Calculated properties

[HSE06 on r2SCAN+rVV10 geometries] Pca21-phase ZrO2 with tin on 3.12% of its cation sites and charge-uncompensated vacancies on 1.56% of its O sites, stress-free, one quasi-random Zr31SnO63 cell, uniform polarization reversal with the polar and spacer layers swapping roles (remark: not checked against measurements): ferroelectric switching barrier = 44.9 meV per formula unit
[r2SCAN+rVV10] ZrO2 (polar orthorhombic Pca2₁) doped with Ca on 3.12% of the cation sublattice and charge-balanced by vacancies on 1.56% of O sites, (001) film at +1% biaxial strain, one quasi-random Zr31CaO63 cell, lowest unconstrained path found for polarization reversal in 32 formula units (remark: not checked against measurements): ferroelectric switching barrier = 27.7 meV per formula unit
[LDA] o-HfO2 (Pca2₁, polar) with 4.69% of O sites vacant and uncompensated, stress-free, Hf32O61 cell, uniform polarization reversal with oxygen crossing the cation planes, through Pbcm (remark: not checked against measurements): ferroelectric switching barrier = 118.1 meV per formula unit, reaction energy of polarization switching, E_final − E_initial, without dopant rearrangement = 0.2 meV per formula unit, half the switched polarization along c = 65.1 μC cm⁻²
[r2SCAN+rVV10] wurtzite GaN alloyed with Dy at 25% of the cation sites, stress-free, one quasi-random Ga36Dy12N48 cell, uniform polarization reversal through the layered hexagonal structure (remark: not checked against measurements): ferroelectric switching barrier = 321.5 meV per formula unit, reaction energy of polarization switching, E_final − E_initial, without dopant rearrangement = 9.4 meV per formula unit, half the switched polarization along c = 114.2 μC cm⁻²
[r2SCAN] Hf0.5Zr0.5O2 (polar orthorhombic Pca2₁) doped with Ca on 6.25% of the cation sublattice and charge-balanced by vacancies on 3.12% of O sites, stress-free, one quasi-random Hf15Zr15Ca2O62 cell, uniform polarization reversal with the polar and spacer layers swapping roles (remark: not checked against measurements): ferroelectric switching barrier = 53.7 meV per formula unit, reaction energy of polarization switching, E_final − E_initial, without dopant rearrangement = 42.1 meV per formula unit, half the switched polarization along c = 42.6 μC cm⁻²
[PBEsol] ZrO2 (polar orthorhombic Pca2₁) doped with Gd on 6.25% of the cation sublattice and charge-balanced by vacancies on 1.56% of O sites, (111) film at -1% biaxial strain, one quasi-random Zr30Gd2O63 cell, lowest unconstrained path found for polarization reversal in 32 formula units (remark: not checked against measurements): ferroelectric switching barrier = 17.4 meV per formula unit
[LDA] Hf0.5Zr0.5O2 (polar orthorhombic Pca2₁) doped with Sc on 6.25% of the cation sublattice and charge-balanced by vacancies on 1.56% of O sites, (111) film at +2% biaxial strain, one quasi-random Hf15Zr15Sc2O63 cell, uniform polarization reversal with the polar and spacer layers swapping roles (remark: not checked against measurements): ferroelectric switching barrier = 29.9 meV per formula unit, reaction energy of polarization switching, E_final − E_initial, without dopant rearrangement = 6.7 meV per formula unit, half the switched polarization along c = 47.3 μC cm⁻²
[HSE06 on r2SCAN+rVV10 geometries] Hf0.5Zr0.5O2 (polar orthorhombic Pca2₁) doped with Al on 6.25% of the cation sublattice and charge-balanced by vacancies on 1.56% of O sites, (001) film at -3% biaxial strain, one quasi-random Hf15Zr15Al2O63 cell, uniform polarization reversal with oxygen crossing the cation planes, through Pbcm (remark: not checked against measurements): ferroelectric switching barrier = 122.4 meV per formula unit